First-principles data

r²SCAN predicts that WMoS6 in P4/mmm has a near-Fermi-level density of states (DOS, window half-width ≈ 0.2 eV) of 0.604 states/eV per atom.
GGA-PBEsol predicts that TaNbMo2 in P2/m has a cell parameter a of 2.802 Å, a lattice constant b of 4.456 Å, a lattice parameter c of 5.304 Å, a ρ of 11.84 g cm⁻³, an average nearest-neighbor distance of 2.741 Å and a conventional unit-cell parameter β of 99.52 deg.
PET-OMat-S (machine-learned potential) gives ScRu3C in Pm-3m a volume per atom of 13.6 Å³ per atom.
HSE predicts that KLiO in F-43m has a calculated minimum direct band gap of 3.892 eV.
HSE03 gives KF in Fm-3m a calculated minimum direct band gap of 8.514 eV. Experiment gives KF (Fm-3m) a band gap of 10.8 eV.
PBEsol+D3(BJ) predicts that Sr3CaF8 in Pm-3m has a calculated band gap of 6.55 eV.
r²SCAN predicts that GeSi3O8 in C2 (biaxially strained by -0.8% in the (001) plane) has a calculated band gap of 5.56 eV.
SevenNet-l3i5+D3(BJ) (machine-learned potential) gives Cd3ZnSe2Te2 in P3m1 a volume per atom of 30.1 Å³ per atom.
GGA-PBE predicts that In2Te3 in Imm2 (+2% [001] uniaxial strain) has a strain energy of 0.792 meV per atom and an applied uniaxial stress (σ > 0 for tension) of 0.334 GPa.
GGA-PBEsol gives Ga2AlN3 in Cm an orientationally averaged effective hole mass (harmonic average) of 0.521 m₀.
Vashishta (force field) gives SiO2 in Fd-3m (+1.2% [001] uniaxial strain) a strain energy of 0.366 meV per atom and an applied uniaxial stress (σ > 0 for tension) of 0.563 GPa.
HSEsol gives HfWO5 in I4mm a calculated minimum direct band gap of 2.886 eV.